Calculated properties

Q: What does DFT-r2SCAN give for the neutral H interstitial in Hf2Se3 in #148 (30-atom supercell)?
A: The mean density of states in a window of roughly ±0.4 eV centred on E_F is 0.381 states/eV per atom.

Task: estimate the DFT-r2SCAN result for Ni substituting for Mn in Y2MnPt3Si4 in P-4m2 (1 in 4).
Answer: mean density of states in a window of roughly ±0.4 eV centred on E_F 0.379 states/eV per atom, spin polarization ratio near the Fermi energy 4.14 %, total spin magnetic moment of the cell 10.69 μ_B and highest spin moment of any atom 3.601 μ_B